compound & symmetry & case & functional & remark & integrated spin magnetization in the atom's Voronoi volume [electrons] & s contribution to the site's PAW-sphere spin magnetisation [electrons] & local p-channel spin population (PAW-sphere projection) [electrons] & d-projected spin magnetization within the atom's PAW sphere [electrons] \\
\hline
monoclinic hafnium(IV) oxide & P2$_1$/c & interstitial silver (Ag$_{i}$), charge 0, spin 1/2, about C1 symmetry, nucleus: Hf with 7 O at 2.09 to 2.32 Å and 1 Ag at 2.57 Å, 2.57 Å from the atom with the most spin & HSE & this charge is never the stable one & 0.138 & 0.001 & 0.004 & 0.125 \\